Simulation summary

Formula, Method, Remark, "E_th (thermochemical, 0 K) [eV]"
the gas-phase dissociative electron attachment e⁻ + Ta(NtBu)(NH2)3 → Ta(NtBu)(NH2)2⁻ + NH2, ωB97M-V//ωB97X-D3(BJ), not checked against measurements, 3.90